GGA-PBEsol predicts that the band of the rock of CH3 bonded to C (mixed with the C-C stretch of CH3 bonded to C; the higher in wavenumber of 2 such; 2 modes per cell) at the reacting site after the step N-H* + Hf(NEtMe)4 → N-Hf(NEtMe)3* + HNEtMe on silicon (100)-(2×1) surface with one NH2 group and one hydrogen atom per dimer and the groups lined up on one side of the row (slab model with a cell area of 1.2 nm²) (remark: the product may have lower forms) has an ω_harm (intensity-weighted mean) of 1041 cm⁻¹.

r2SCAN+rVV10 predicts that the band of the scissor of OH2 bonded to Y (one mode per cell) at the reacting site before the step Y-O-H* + HfCl4 → Y-O-HfCl3* + HCl (earlier: YCp3 binds at O-H and loses Cp as CpH, then H2O replaces the grafted group's Cp with OH, releasing CpH (twice)) on Q³ α-cristobalite SiO2(101) surface (4.9 SiOH nm⁻²) (slab model with a cell area of 1.6 nm²) (remark: such values missed their lab check in r2SCAN+rVV10; one OH had gained or lost an atom beforehand, which the equation doesn't show; noisy force constants) has a harmonic vibrational frequency of 1585 cm⁻¹ and a harmonic frequency of the deuterated isotopologue (D replacing H) of 1156 cm⁻¹.

r2SCAN+rVV10 predicts that the band of the up-and-down vibration of H bonded to three Rh (one mode per cell) at the reacting site after the step H2O → OH* + H* (H2O dissociates at a bond to H) on Rh(111) with no preadsorbed species (slab model with a cell area of 1.0 nm²) (remark: such values missed their lab check in r2SCAN+rVV10; the product may have lower forms) has a harmonic vibrational frequency of 1130 cm⁻¹ and a harmonic frequency of the deuterated isotopologue (D replacing H) of 799 cm⁻¹.

GGA-PBEsol gives the band of the bend of IrH bonded to 9 Ir and Si (mixed with the Si-Cl stretch of Cl bonded to Ir and Si; the lower in wavenumber of 2 such; one mode per cell) at the reacting site before the step SiH2Cl* → SiH2* + Cl* (earlier: SiH2Cl2 dissociates at its bond to Cl) on Ir(111) with no preadsorbed species (slab model with a cell area of 1.0 nm²) (remark: such values missed their lab check in r2SCAN+rVV10; one H had left the Si atom beforehand, which the equation doesn't show) a harmonic vibrational frequency of 332 cm⁻¹.

HSE06 at r2SCAN's lattice predicts that Ti on Si's site next to interstitial O in 4H-SiC (P63mc) (4H polytype, charge +1, Cs symmetry, local vibrational mode: the highest of 2, mainly a stretch of C-O) has a harmonic frequency of 1249 cm⁻¹.

r2SCAN+rVV10 predicts that a loss peak (mostly the umbrella of CH3 bonded to Sn) in the infrared difference spectrum (after less before, reacting groups only, field normal to the surface, 20 cm-1 line width) of the step O-SnMe3* + H2O → O-SnMe2(OH)* + CH4 (earlier: SnMe4 binds at O-H and loses Me as CH4) on amorphous InGaZnO4 surface model (OH coverage = 6.9 nm⁻²) (slab model with a cell area of 1.2 nm²) (remark: such values missed their lab check in r2SCAN+rVV10; one small patch, and a learned potential made the glass; the product may have lower forms) has a harmonic vibrational frequency of 1207 cm⁻¹.

r2SCAN+rVV10 predicts that the band of the wag of CH2 bonded to C and three Mo (one mode per cell) at the reacting site after the step ZnEt2 → ZnEt* + Et* on bare Mo(110) (1.1 nm² cell) (remark: such values missed their lab check in r2SCAN+rVV10; the product may have lower forms) has a harmonic vibrational frequency of 1194 cm⁻¹ and a harmonic frequency of the deuterated isotopologue (D replacing H) of 941 cm⁻¹.

RPBE at r2SCAN's lattice gives the Cd-S pair (Cd_Ga–S_N) in hexagonal gallium(III) nitride (charge 0, Cs symmetry, local vibrational mode: the 2nd highest of 3, in a phonon gap) (remark: its lab check passed, but had no case like this) a harmonic frequency of 416 cm⁻¹.

r2SCAN+rVV10 predicts that the band of the bend of CH bonded to two C and Pt (mixed with the C-C stretch of CH bonded to two C and Pt; antisymmetric deformation of CH3 bonded to Pt; the highest in wavenumber of 5 such; one mode per cell) at the reacting site after the step Pt(MeCp)Me3 → C9H15Pt* + H* (Pt(MeCp)Me3 dissociates at a C-H bond of the ring's methyl) on Ru(0001) with a (2×2) O adlayer at quarter-monolayer coverage in hcp hollows (slab model with a cell area of 1.0 nm²) (remark: such values missed their lab check in r2SCAN+rVV10; the product may have lower forms) has a harmonic vibrational frequency of 1441 cm⁻¹.

PBEsol at r2SCAN's lattice gives a vacancy of S next to interstitial H in zinc-blende ZnS (F-43m) (charge -1, C2v symmetry, local vibrational mode: the highest of 3, an asymmetric Zn-H-Zn stretch) (remark: the cell may be too small; rough, as the stretch pulls hard on its neighbours) a vibrational wavenumber in the harmonic approximation using a cell with 64 sites and a single k point of 1478 cm⁻¹.

r²SCAN gives interstitial H next to interstitial H in cubic Y2O3 (Ia-3) (charge 0, C1 symmetry, local vibrational mode: the 2nd highest of 6) (remark: the structure may be metastable in r2SCAN) a harmonic frequency of 1233 cm⁻¹ and a harmonic LVM frequency ω after D substitution of both H atoms in the defect of 881 cm⁻¹.

r²SCAN predicts that the N-Si pair (N_P–Si_Ga) in zincblende gallium(III) phosphide (charge -1, Cs symmetry, local vibrational mode: the highest of 8, shared by the defect's N and Si) has a harmonic frequency of 817 cm⁻¹, a vibrational wavenumber in the harmonic approximation using a cell with 64 sites and a single k point of 816 cm⁻¹, a harmonic wavenumber for ²⁸Si → ³⁰Si isotopic substitution at the Si atom of the defect of 811 cm⁻¹ and a localised-mode wavenumber in the harmonic approximation for ¹⁵N rather than ¹⁴N on the defect's N site of 796 cm⁻¹.

r2SCAN+rVV10 gives the band of the torsion of CH3 bonded to C (mixed with the rock of CH3 bonded to C; one mode per cell) at the reacting site after the step Ru(dmbd)(CO)3 → Ru(dmbd)(CO)2* + CO* (dmbd = 2,3-dimethylbutadiene) on Al(111) with no preadsorbed species (slab model with a cell area of 1.1 nm²) (remark: such values missed their lab check in r2SCAN+rVV10; the product may have lower forms) a harmonic vibrational frequency of 327 cm⁻¹ and a harmonic frequency of the deuterated isotopologue (D replacing H) of 277 cm⁻¹.

PBEsol at r2SCAN's lattice predicts that the F-H pair (F_O–H_i) in cubic scandium(III) oxide (charge -1, C1 symmetry, local vibrational mode: the 3rd highest of 3) has a vibrational wavenumber in the harmonic approximation using a cell with 80 sites and a single k point of 899 cm⁻¹.

PBEsol at r2SCAN's lattice gives Si on the In site in CuAu-I ordered InGaAs2 (P-4m2) (In and Ga in alternate (001) planes (the real alloy is mostly random), charge +1, D2d symmetry, local vibrational mode: the highest of 2) a vibrational wavenumber in the harmonic approximation using a cell with 64 sites and a single k point of 350 cm⁻¹.

r2SCAN+rVV10 gives the band of the antisymmetric W-C stretch of C bonded to O, Ru and three W (one mode per cell) at the reacting site after the step Ru(dmbd)(CO)3 → Ru(dmbd)(CO)2* + CO* (dmbd = 2,3-dimethylbutadiene) on bare W(110) (1.1 nm² cell) (remark: such values missed their lab check in r2SCAN+rVV10; the product may have lower forms) a harmonic vibrational frequency of 466 cm⁻¹ and a harmonic frequency of the deuterated isotopologue (D replacing H) of 469 cm⁻¹.

rev-vdW-DF2 predicts that the band of the rock of CH3 bonded to N (the 2nd highest in wavenumber of 3 such; one mode per cell) at the reacting site after the step N-H* + Mo(NtBu)2(NMe2)2 → N-Mo(NtBu)2(NMe2)* + HNMe2 on (0001) surface of β-Si3N4 bearing 6.0 NH2 and 6.0 NH per square nanometer (slab model with a cell area of 1.5 nm²) (remark: such values missed their lab check in r2SCAN+rVV10; the product may have lower forms) has a harmonic vibrational frequency of 1102 cm⁻¹.

GGA-PBEsol gives the band of the Si-O stretch of O bonded to Si and two Zr (mixed with the skeletal bend at Si bonded to three C and O; one mode per cell) at the reacting site after the step SiMe3(NMe2) → SiMe3* + NMe2* on clean (-111) surface of ZrO2 in the monoclinic phase (slab model with a cell area of 1.3 nm²) (remark: such values missed their lab check in r2SCAN+rVV10; the product may have lower forms) a harmonic vibrational frequency of 862 cm⁻¹.

r²SCAN gives C on the O site in o-hafnium dioxide (Pca21) (charge +2, at a 4-fold site of O, C1 symmetry, local vibrational mode: the 2nd highest of 2, an asymmetric O-C-Hf stretch) (remark: its lab check passed, but had no case like this; may lie within the host's longitudinal optical band) a harmonic frequency of 827 cm⁻¹, a harmonic frequency with ¹³C substituted for ¹²C at the defect C atom of 805 cm⁻¹ and a harmonic frequency ω with an O atom 1.51 Å away from the defect's C labeled as ¹⁸O instead of ¹⁶O of 821 cm⁻¹.

HSE06 at r2SCAN's lattice predicts that interstitial H next to interstitial H in zinc-blende InP (F-43m) (charge 0, D2d symmetry, local vibrational mode: the 3rd highest of 3, mainly a rattling of the whole H2 molecule) has a vibrational wavenumber in the harmonic approximation using a cell with 64 sites and a single k point of 547 cm⁻¹.